First-principles data

Within HISS+SOC, Ga<sub>3</sub>AlN<sub>2</sub>As<sub>2</sub>(010) surface [Cm, #8] (film 5.3 angstroms in thickness) (remark: doubtful: this k-mesh is coarse for a metal) is found to have an electron affinity of 3.90 eV.
CsHgBiF<sub>6</sub>(11-20) surface [P312, #149] (film 9.4 angstroms in thickness) was studied in r2SCAN meta-GGA, where its electron affinity equals 3.33 eV.
Within HSE06 hybrid DFT, rhombohedral strontium monouranate(11-20) surface (film 7.8 angstroms in thickness) is found to have an electron affinity of 1.98 eV.
Within HSE06 hybrid DFT, Cu<sub>2</sub>HfSe<sub>2</sub>Te(110) surface [C2/m, #12] (film 3.8 angstroms in thickness) is found to have an electron affinity of 4.20 eV.
Within DFT (PBEsol), orthorhombic silver indium disulfide(100) surface (film 10.5 angstroms in thickness) is found to have an electron affinity of 4.89 eV.
A freestanding sheet of uranyl metaborate was studied in DFT (PBEsol), where its electron affinity equals 5.43 eV.
Within AM05, Mg<sub>2</sub>HgZnTe<sub>4</sub>(11-20) surface [P3m1, #156] (film 6.7 angstroms in thickness) is found to have an electron affinity of 3.17 eV.
A (010)-oriented film of MgCdZn<sub>3</sub>Te<sub>5</sub> (about 9 Å thick, orientation given in the ordered crystal's axes, with sulfur in place of the outermost tellurium) was studied in HSE06 hybrid DFT, where its electron affinity equals 3.57 eV.
Within DFT (PBEsol), CoAsO<sub>4</sub>(110) surface [Imma, #74] (film 6.0 angstroms in thickness) is found to have an electron affinity of 5.39 eV.
The (10-10) surface of hexagonal YH3O3 [P63/m] (10.8 Å film) was studied in WC, where its electron affinity equals 1.77 eV.
Within r2SCAN meta-GGA, Rb<sub>2</sub>TeAt<sub>6</sub>(101) surface [I4/m, #87] (film 6.7 angstroms in thickness) is found to have an electron affinity of 4.21 eV.
Within MS0, the (100) surface of Li2AcBS4 [I-42m] (9.5 Å film) is found to have an electron affinity of 3.73 eV.
Within HSEsol, lutetium orthoaluminate(001) surface [Pnma, #62] (film 10.2 angstroms in thickness) is found to have an electron affinity of 2.31 eV.
Within DFT (PBEsol), a (010) film of Cd2HgTe3 (about 14 Å thick ({110} on the underlying cubic axes), with S for the outermost Te) is found to have an electron affinity of 4.74 eV.
Within TASK, In<sub>2</sub>AsBi(110) surface [I-42d, #122] (film 4.6 angstroms in thickness) is found to have an electron affinity of 3.04 eV.
gallium orthoniobate(110) surface [I4<sub>1</sub>md, #109] (film 4.6 angstroms in thickness) was studied in DFT (PBEsol), where its electron affinity equals 4.57 eV.